TaGeSi (space group P3212), (0001) slab, 4.4 Å slab | PBEsol | density of states within about 0.2 eV of the Fermi level 0.573 states/eV per atom
Si2CGe (space group P3m1), (11-20) slab, 3.5 Å slab | PBE | mean distance to the nearest neighbour 1.938 Å | distance between the film's outermost nuclei 2.892 Å | shortest distance between two atoms 1.782 Å
WReO6 (space group Fm-3m) | r2SCAN (remark: doubtful) | density of states within about 0.4 eV of the Fermi level 0.143 states/eV per atom
Sb2S2BrI (space group Pmn21), 2D form, number of layers: 2 | LDA | ionization energy 5.87 eV
AuAg3 (space group C2/m), (001) slab, 9.8 Å slab | PBE (remark: doubtful: it includes the strain energy of another functional's geometry) | surface energy 0.83 J/m2
Mg3Sb2 (space group P-3m1), neutral Mg interstitial, under -1.5% of biaxial strain in the (0001) plane, 45-atom cell, Mg-rich | BLYP (remark: doubtful: it includes the strain energy of another functional's geometry) | defect formation energy 2.04 eV
TiNbN2 (space group P3m1), (11-20) slab, 9.6 Å slab | SevenNet-l3i5 (machine-learned potential) | surface energy 1.18 J/m2
InBN2 (space group P3m1) | TPSS | hole mass (harmonic mean over directions) 0.296 m_e
ordered W0.75Mo0.25Te2 (space group Pm), As atom occupying a Te lattice site (site 8 of 8), 1 out of 16 | LDA | density of states within about 0.4 eV of the Fermi level 0.313 states/eV per atom
ScGaN2 (space group R-3m), (10-10) surface, 5.4 Å film | HSE03 (remark: doubtful: the cells may differ in a second way, such as a distortion that only some of them made, so their differences needn't come from the stated change) | calculated band gap 1.50 eV
Fe2CoNi (space group P4/mmm), (110) surface, 3.4 Å film | vdW-DF-C09 | net moment 1.96 μB/atom
CdP2SnS6 (space group R-3), sheet, 3 layers | LDA (remark: doubtful: it includes the strain energy of another functional's geometry) | cleavage energy 0.25 J/m2
Zn2SeS (space group P3m1), (11-20) surface, 5.8 Å film | PBE0+D3(BJ)-ATM | calculated band gap 4.26 eV
anhydrite II (calcium sulfate), (100) slab, 7.0 Å slab | HSE06@PBE | ionization energy 8.77 eV
AlCu (space group P-6m2), neutral B interstitial, 36-atom simulation cell | PBE | largest shift of a host atom 0.408 Å
LiAsSe2 (space group C2/m), P atom occupying an As lattice site, 1 out of 8 | r²SCAN+D3(BJ) | substitution energy 0.23 eV
E-phase TiNiSi | LDA (remark: doubtful: it includes the strain energy of another functional's geometry) | energy of formation -0.89 eV/atom
CaBe2As2 (space group P-3m1), (11-20) slab, 5.8 Å slab | HSE06@PBE | ionization energy 4.54 eV
AgCrP2Se6 (space group C2), 2D form, layer count 1 | rev-vdW-DF2 | ionization energy 5.60 eV
scandium tantalate (space group I-4m2) | SevenNet-l3i5+D3(BJ) (machine-learned potential) | bulk modulus 178 GPa
Mg3CdHgSSe4 (space group Pm) | PET-OMAD-S (machine-learned potential) | energy of formation -0.90 eV/atom
α-beryllium oxide | PBE | mean electronic relative permittivity 3.095 | long-wavelength refractive index (mean over directions) 1.759 | birefringence (extraordinary less ordinary index) 0.018; vs expt.: electronic permittivity = 3 (alpha, 300 K, approximate), refractive index = 1.73 (wurtzite, at 589 nm, 293 K), size of the birefringence = 0.015 (bromellite, at 589 nm)
GeSi2N4 (space group P21/m), (010) surface, 4.4 Å film | revPBE | ionization energy 5.78 eV
LiCo2GaO4 (space group C2/m) | r²SCAN+rVV10 | volume 9.6 Å³/atom